Computed values

Ge-O bond-breaking step in wet etching of GeO2 (modeled by the Ge(OH)3-OGe(OH)3 cluster) by liquid water, associative mechanism in pure water, 6 extra explicit H2O, alternative to the lowest-energy path found by ωB97M-V/SMD//B3LYP-D4 (remark: this method missed its lab check) => Gibbs energy barrier at 25 °C (largest rise from the reactants or any minimum reached first) 40.4 kJ/mol
oxygen-vacancy–hydrogen complex near the interface of a-Al2O3-capped β-Ga2O3(-201), 3.1 Å from interface 1 on the amorphous Al2O3 side by HISS (remark: one site in one model; a lower structure may be missing; the passivant doesn't stay bonded at the defect; includes a wider rearrangement of the stack; its depth differs with its charge; not checked against measurements) => binding energy (positive if bound) relative to a free H atom (Fermi level at the VBM of β-Ga2O3) 5.97 eV, binding energy (positive if bound) relative to a free H atom (Fermi level at mid-gap of β-Ga2O3) 3.29 eV
OH-terminated amorphous SiO2 (4.1 OH nm⁻²), etch step (*O)2SiF2 + HCl(g) + NH3(g) → (*O)SiClF2 + *OH + NH3(g) (HCl breaking the Si-O back bond, with NH3 as the proton's relay; once the site has reacted with 1 HF), at the Si atom initially bonded to two F (1.57, 1.58 Å) and two O (1.60, 1.61 Å), 1.61 Å bond cleaved, 1.45 nm² surface cell by HSE06-D3(BJ)//r2SCAN+rVV10 with a CCSD(T) cluster correction (remark: not checked against measurements; a proton is already shared or passed in the adsorbed state; one patch of a glass that a learned potential made; one site of one small amorphous model; the surface is metastable, as it has a lower form) => co-adsorption energy of both molecules before reaction (negative if bound) -1.87 eV
Si(100)-(2×1) with the dangling bond of every dimer atom saturated by one F, surface Si atom (bonded to F and 2 Si, and to O of the adsorbate; 1.4 Å below the adsorbate-free surface's top heavy atom) beside reacted CO2 (inserted into a surface Si-Si bond), adsorption density 0.85 nm⁻² by r2SCAN ΔSCF on r2SCAN+rVV10 geometries (remark: other products may be lower) => core-level Si 2p3/2 binding energy (from the vacuum level of the adsorbate-free surface, calibrated to one measured line) 107.59 eV, core-level Si 2p3/2 binding-energy shift (relative to the substrate's own line) 2.05 eV, initial-state part of the Si 2p3/2 shift (relative to the substrate's own line) 1.21 eV, final-state (screening) part of the Si 2p3/2 shift (relative to the substrate's own line) 0.84 eV
elementary step Ta(CO)2(ad) → Ta(CO)(ad) + CO(ad) on ε-TaN(10-11) terminated by N atoms by harmonic transition-state theory on rev-vdW-DF2 (remark: this method missed its lab check on barriers; a lower minimum than the products' lies just after the saddle) => log10 of the backward rate constant in s⁻¹ (300 °C, per site at unit coverages) 13.1
HfO2 (amorphous, 6.7 surface F per nm²), Cl atom (bonded to Cl) of intact adsorbed Cl2, adsorption density 0.84 nm⁻² by PBEsol ΔSCF on r2SCAN+rVV10 geometries (remark: not checked against measurements; one small patch, and a learned potential made the glass; the surface is metastable, as it has a lower form; less sure, as electrons probably drifted into a level that the hole pulls down) => core-level Cl 2p3/2 binding-energy shift (relative to Cl bonded to Cl in gaseous Cl2) -1.63 eV
initially bare Au(111), after adsorbing 10.3 F per nm², 0.87 nm² cell by r2SCAN+rVV10 (remark: a rebuilt layer, which a real surface needn't reach) => mean Bader charge before the modification (lifted surface Au bonded to 2 F of the added atoms) -0.04 e, mean Bader charge after the modification (lifted surface Au bonded to 2 F of the added atoms) 0.73 e, mean length of the intact back bonds to Au before the modification (lifted surface Au bonded to 2 F of the added atoms) 2.900 Å, mean length of the intact back bonds to Au after the modification (lifted surface Au bonded to 2 F of the added atoms) 3.096 Å
[Ru(C6H4O2)2(H2O)2]⁻ = [Ru(C6H4O2)2(OH)(H2O)]²⁻ + H⁺ (aqueous), ligand, in any protonation state: catecholate by r2SCAN-D4/SMD//B3LYP-D4 with 12 explicit outer waters (remark: the same calculation in ωB97M-V/SMD missed its lab check; the method's mean absolute error on like measurements is 2.6 log units) => pKa at 25 °C 6.5
ordered Hf0.5Zr0.5O2 in Pc, pair made of Al substituting for Hf and Si substituting for Hf, polar orthorhombic phase, Hf and Zr in alternate (001) planes, charge -1, C1 symmetry, local vibrational mode: the 3rd highest of 3 by PBEsol at r2SCAN's lattice (remark: its lab check passed, but had no case like this) => harmonic wavenumber 813 cm-1
isolated tungsten adatom on the (0001) surface of titanium subjected to 3% tensile biaxial strain by RPBE (remark: not checked against measurements; functionals disagree on its spin) => hopping diffusion barrier in the easiest direction 0.142 eV
In-Ga-Zn oxide (amorphous, 10:1:1 metal atomic ratio), O atom (bonded to 4 In; 2.94 Å from the defect) at interstitial H (charge -1; as a hydroxyl; nearest metals Ga at 2.7 Å, Zn at 2.7 Å, In at 2.8 Å, In at 3.0 Å and In at 3.2 Å) by DFT (r2SCAN) (remark: such values missed their lab check; a learned potential made the glass; it may ionize in a larger cell; metals trap two of the electrons, and in HSE06 such forms are almost never as stable as charge +1; includes a lasting rearrangement of the glass) => quadrupole coupling C_Q of ¹⁷O 1.74 MHz, field-gradient asymmetry η 0.78
0.9 O/nm² adsorbed on the initially bare 4H-SiC (11-20) surface, 1.07 nm² surface cell by RPBE//r2SCAN+rVV10 (remark: a rebuilt layer, which a real surface needn't reach; r2SCAN+rVV10 missed its lab check on level shifts; this coverage is unstable against its neighbours, or a lower structure was missed) => shift of the vacuum level from the unmodified surface (against the potential deep in the slab) -0.05 eV